Simulation summary

* polar orthorhombic (Pca21) Hf0.5Zr0.5O2 with Cr on 6.25% of the cation sites and compensating vacancies on 1.56% of the O sites, stress-free, one quasi-random Hf15Zr15Cr2O63 cell, single domain, axis 1 the long one and 3 along the polarization as counted from fluorite: r²SCAN (remark: not checked against measurements) piezoelectric strain constant d33 -2.6 pm/V, piezoelectric strain constant d31 -3.4 pm/V, piezoelectric strain constant d32 -1.6 pm/V, piezoelectric strain constant d15 -3.9 pm/V, piezoelectric strain constant d24 6.6 pm/V, d33,f piezo coefficient of a clamped thin film (c-axis direction) -4.04 pm/V
* CH3CCHCCH3 adsorbed on Al-terminated RuAl(100): rev-vdW-DF2 Bader charge on the adsorbate (net) -2.21 e, ΔΦ upon adsorption (1 adsorbate per 1.07 nm²) 0.24 eV, highest harmonic vibrational frequency of the adsorbate 2946 cm⁻¹
* amorphous InGaZnO4 (cooled at 270 K/ps), O atom (bonded to 2 Ga and 2 Zn; 3.63 Å from the defect) at an O vacancy (charge 0; the missing O was bonded to 1 In and 2 Zn; nearest metals Zn at 1.7 Å, Zn at 1.7 Å, In at 2.5 Å, Ga at 3.6 Å and Zn at 3.6 Å): LAK on r2SCAN geometries (remark: such values missed their lab check; a learned potential made the glass; the sign means little, as η is near 1) ¹⁷O quadrupolar coupling constant C_Q 3.75 MHz
* amorphous 2:1:1 indium-gallium-zinc oxide, O atom (bonded to 3 In; 3.27 Å from the defect) at interstitial H (charge -1; as H on metal; nearest metals In at 1.8 Å, Ga at 2.4 Å, In at 2.6 Å, In at 3.2 Å and Zn at 3.4 Å): HSE06 on r2SCAN geometries (remark: such values missed their lab check; a learned potential made the glass; usually not the lowest form at this charge; includes a lasting rearrangement of the glass) ¹⁷O quadrupolar coupling constant C_Q -4.59 MHz
* (101) face of alpha-cristobalite SiO₂ carrying 4.9 hydroxyls per square nanometre as single silanols, Sn atom (in C4H13N2OSn; bonded to O and 2 N, and to O of the surface) of the adsorbed product of the step O-Sn(NMe2)3* + H2O → O-Sn(NMe2)2(OH)* + HNMe2 (earlier: Sn(NMe2)4 binds at O-H and loses NMe2 as HNMe2), at a coverage of 0.61/nm²: HSE06 ΔSCF on r2SCAN+rVV10 geometries (remark: its lab check passed, but had no case like this; its calibration, in a metal, may not carry over; the product may have lower forms) Sn 3d5/2 XPS peak position on a binding-energy scale zeroed at the adsorbate-free surface's vacuum level and calibrated with one measured line 492.95 eV
* freestanding (110)-oriented tetragonal ZrO₂ (P42/nmc) thin film with a thickness of 2 cation layers, bare slab constrained to its own symmetry, lateral cell dimensions optimized, areas based on the original cut, indices in the 3.6 × 3.6 × 5.2 Å basis: r2SCAN on r2SCAN+rVV10 geometries (remark: not checked against measurements; the film left that phase as it relaxed, and what it became depends on the search) surface excess energy per unit area relative to the parent crystal, averaged over both sides 2.260 J/m², excess energy over the monoclinic bulk crystal (space group P21/c) 1945.7 meV per cation, abs(E_vac(top face) − E_vac(bottom face)) 0.00 eV
* amorphous 5:1:3 indium-gallium-zinc oxide, In atom (bonded to 5 O and 1 H; to 5 O without the defect; 1.90 Å from the defect) at interstitial H (charge -1; as H on metal; nearest metals Zn at 1.7 Å, In at 1.9 Å, In at 2.9 Å, Zn at 3.1 Å and In at 3.5 Å): HSE06 on r2SCAN geometries (remark: such values missed their lab check, which had only other elements; a learned potential made the glass; usually not the lowest form at this charge; includes a lasting rearrangement of the glass) ¹¹⁵In NQCC (C_Q) 218 MHz
* CHOH(ads) → HCO(ads) + H(ads) on Al-terminated Al₃Ta(110): rev-vdW-DF2 d_TS(O-H), breaking bond 1.30 Å, transition-state imaginary-mode wavenumber with immobile slab atoms, sign dropped 1423 cm⁻¹, net Bader charge of the adsorbate at the transition state -1.55 e, zero-point energy contribution to the forward activation barrier -0.17 eV
* electron attachment to an isolated RuH(PF₃) molecule with dissociation into neutral RuH and the PF₃⁻ anion: r2SCAN-D4//ωB97X-D3(BJ) (remark: not checked against measurements) E_th (thermochemical, 0 K) 2.43 eV
* the Mo vacancy on bcc Mo(321), ideal cut: PBEsol (remark: the same calculation in r2SCAN missed its lab check on pure metals' adatoms; a lower path may exist) migration barrier across [-111] 2.63 eV, diffusion activation energy E_A ⊥ [-111] (formation plus migration) 3.19 eV
* aqueous reaction in which the HO₂⁻ anion oxidizes the germanium–silicon bond of the SiGe model cluster GeHF₂-SiH₃, 3 additional explicit water molecules, 1 M etchant, stepwise oxidation: ωB97M-V/C-PCM//B3LYP-D4 (remark: this method missed its lab check; ωB97M-V's barriers for Ge and SiGe are far above those from measured etch rates) overall free-energy barrier ΔG‡ (25 °C, largest climb from the reactants or any earlier minimum, even an off-pathway one) 57.4 kJ mol⁻¹, log10 k (Eyring, per bond, k in s⁻¹, 25 °C, 1 M etchant) 2.7
* gaseous PtF3, name: platinum trifluoride: binary-encounter-Bethe (BEB) theory on Hartree-Fock orbitals with an ωB97M-V threshold (remark: not checked against measurements; Hartree-Fock's electronic state may differ from DFT's) total electron ionization cross section at 15 eV 0.0717 Å², total electron ionization cross section at 20 eV 0.874 Å², total electron ionization cross section at 30 eV 3.17 Å², total electron ionization cross section at 50 eV 5.65 Å², total electron ionization cross section at 70 eV 6.70 Å², total electron ionization cross section at 100 eV 7.22 Å²
* chromium–tellurium neutral-atom pair in isolation, lowest-energy state found, zero impact parameter, as a function of c.m. collision energy: scalar-relativistic r2SCAN (remark: not checked against measurements) minimum internuclear distance at a collision energy of 1000 eV 0.615 Å, minimum internuclear distance at a collision energy of 3000 eV 0.4356 Å
* gaseous GeH3(OSiMe3), name: (trimethylsiloxy)germane: ωB97M-V//ωB97X-D3(BJ) (remark: not checked against measurements; the ion is at best metastable) AEA -0.49 eV, negative-ion vertical detachment energy 1.55 eV
* surface reaction SiF₂* → SiF* + F* on the Si-terminated PtSi(011) surface (axes b < a < c): r2SCAN+rVV10//rev-vdW-DF2 (remark: the same calculation in rev-vdW-DF2 missed its lab check) energy barrier for the surface reaction from the adsorbed initial state 0.71 eV, E_a,app (from the gas-phase reactant) -1.59 eV
* initially bare anatase TiO2(101), after replacing 2.6 O per nm² by 2 Cl each, 1.16 nm² cell: r2SCAN+rVV10 shift of the vacuum level from the unmodified surface, relative to the potential deep in the slab 0.97 eV
* wz-ZnO with a cation-site Ca concentration of 8.33%, (0001) growth plane, +3% biaxial strain, disorder represented by a single quasi-random Zn₄₄Ca₄O₄₈ supercell: r2SCAN+rVV10 (remark: this method missed its lab check) ε_xx^∞ (x ⊥ c) 4.27, high-frequency relative permittivity ε_∞ along c 4.24
* Al(Me-amd)(CH3)2 adsorbed on Al/Ni-terminated NiAl(110), Me-amd: N,N'-dimethylacetamidinate: detailed balance with unit sticking on rev-vdW-DF2 (remark: this method missed its lab check on binding energies) log₁₀ of the desorption rate coefficient in s⁻¹ at 200 °C 7.3, log₁₀ of the desorption rate coefficient in s⁻¹ at 300 °C 9.6, log₁₀ of the desorption rate coefficient in s⁻¹ at 400 °C 11.3
* clean TiN(100) surface, surface N atom (bonded to 5 Ti, and to Si of the adsorbate; 0.2 Å above the adsorbate-free surface's top heavy atom) beside reacted SiMe3Cl (split into C3H9Si (on N and Ti) and Cl (on Ti)), at a coverage of 0.86/nm²: r2SCAN+rVV10 (remark: other products may be lower) length of the shortest nitrogen–titanium bond 2.24 Å, largest bond length d(N–Ti) 2.38 Å, N–Si bond length to the adsorbate 1.76 Å
* the gas-phase dissociative electron attachment e⁻ + YH(vinyl)2 → YH(vinyl)⁻ + C2H3: CCSD(T)//ωB97X-D3(BJ) (remark: not checked against measurements) E_th (thermochemical, 0 K) 2.62 eV
* bare Co(0001) surface, N atom (in N2; bonded to N) of reacted N2O (split into N2 (on Co) and O (on Co)), at a coverage of 1.19/nm²: r2SCAN+rVV10 (remark: other products may be lower) internuclear distance of the nitrogen-nitrogen bond 1.11 Å, Δz above the uppermost heavy atom of the adsorbate-free surface 3.1 Å
* amorphous 4:2:3 indium-gallium-zinc oxide, In atom (bonded to 5 O at 2.10 to 2.41 Å), non-defective cell, melt-quench realization 2: LAK on r2SCAN geometries (remark: such values missed their lab check, which had only other elements; a learned potential made the glass; the sign means little, as η is near 1) ¹¹⁵In NQCC (C_Q) 256 MHz
* AbC AcB-stacked antiparallel bilayer HfSe₂, biaxial strain of -4%, stacking sequence read from the bottom up, capital letters denote anions: HSE06-D3(BJ) on r2SCAN+rVV10 geometries (remark: not checked against measurements) electrostatic potential of the top vacuum region relative to the bottom one 73.8 mV
* rutile TiO₂ with 2 Ti replaced by Ga and 2 interstitial lithium in a supercell of 8 formula units, lowest-energy configuration found, relaxed to zero stress, space group C2, ideal rutile axes with a ≤ b, single domain at 0 K and constant strain: LDA (remark: the same calculation in r2SCAN+rVV10 missed its lab check; functionals give different forms of the rutile cell; undoped rutile TiO2 comes out much too soft) c-axis large-signal dielectric constant κ for a ±1 MV/cm field swing 68.7, induced polarization P_ind at E = 1 MV/cm (along c, stiffer polarity) 5.81 μC/cm², energy-storage density W at E = 1 MV/cm (E ∥ c, stiffer polarity) 2.87 J/cm³, electric polarisation induced by a 1 MV/cm field in the more polarisable sense of the c axis 6.19 μC/cm², dielectric energy storage density at 1 MV/cm along the more polarizable of the +c and −c directions 3.12 J/cm³
* one Au atom on free-standing monolayer 1H-MoS₂ with one S vacancy in the top face, under 4% biaxial tensile strain: r2SCAN+rVV10 (remark: not checked against measurements; from below, a trap on the path costs more to leave) top-to-bottom penetration barrier (E_b) from the as-landed adsorbed state 4.19 eV, ΔE‡ for upward passage through the sheet, relative to the landing site on the lower face 2.01 eV
* aqueous cleavage of the Ga-O bond of Ga(OH)2(H2O)-OIn(OH)2(H2O) (a cluster model of an oxide of In, Ga, Zn or Sn, such as IGZO or ITO) by HF2⁻, 3 extra explicit H2O, [etchant] = 1 M, incoming ligand coordinates to the metal first: ωB97M-V/C-PCM//B3LYP-D4 (remark: this method missed its lab check; no saddle was found, so a constrained structure stands in for it; includes the metal's uptake of water; the metal may hold too few waters; forms with a further bridge, which can be much lower, were left out) G(TS3, Ga-O breaking) − ΣG(isolated reactants) at 25 °C -59.0 kJ mol⁻¹
* amorphous In-Zn oxide (In:Zn = 1:1), O atom (bonded to 3 In and 1 Zn at 2.06 to 2.36 Å), defect-free, quenched sample 2: LAK on r2SCAN geometries (remark: such values missed their lab check; a learned potential made the glass) ¹⁷O quadrupolar coupling constant C_Q 1.71 MHz
* amorphous In-Ga-Zn oxide (In:Ga:Zn = 4:1:1), O atom (bonded to 2 In, 1 Ga and 1 Zn; 2.52 Å from the defect) at an O vacancy holding one H (charge -1; as H on metal; the missing O was bonded to 2 In, 1 Ga and 1 Zn; nearest metals Zn at 1.8 Å, In at 1.8 Å, Zn at 2.5 Å, In at 2.7 Å and In at 3.5 Å): r²SCAN (remark: such values missed their lab check; a learned potential made the glass; it may ionize in a larger cell; metals trap two of the electrons, and in HSE06 such forms are almost never as stable as charge +1; the sign means little, as η is near 1) ¹⁷O quadrupolar coupling constant C_Q 2.86 MHz, quadrupolar asymmetry 0.92
* CH₃CH₂OH(ads) → CH₃CHOH(ads) + H(ads) on Ru(0001) at a PhEt precoverage of 1.3 nm⁻², 1.59 nm² cell, PhEt: ethylbenzene: optB88-vdW//rev-vdW-DF2 (remark: the same calculation in rev-vdW-DF2 missed its lab check on clean surfaces' barriers; any barrier to entering the layer is left out) E_a,app (from the gas-phase reactant) 0.13 eV
* monoclinic (P21/c) Hf0.5Zr0.5O2 with Mg on 3.12% of the cation sites and compensating vacancies on 1.56% of the O sites, clamped to the polar phase's (111) plane at +1% biaxial strain, in its own lowest orientation, one quasi-random Zr16Hf15MgO63 cell: r2SCAN+rVV10 Z*(Mg), mean 2.28 e, Z*(Hf), mean 5.17 e, Z*(Zr), mean 5.25 e, Z*(O), mean -2.60 e
* zinc-blende ZnTe, substitutional Co on the Zn site: r2SCAN+rVV10 with HSE06 band edges (remark: this method missed its lab check on levels) ZPL position for hole capture by a center of charge -1 1.42 eV, reorganization energy for hole capture by the q = -1 defect 0.16 eV, average phonon energy for hole capture in charge state -1 17 meV, S (Huang–Rhys, lower bound) for h⁺ capture at q = -1 9.0, classical activation barrier to radiationless hole capture at a centre of charge -1 2.57 eV, PL FWHM (300 K, hole capture, initial charge -1) 0.22 eV
* VOBr → VO + Br (gas phase): r2SCAN-D4//ωB97X-D3(BJ) (remark: not checked against measurements) bond strength (BDE, 0 K) 3.68 eV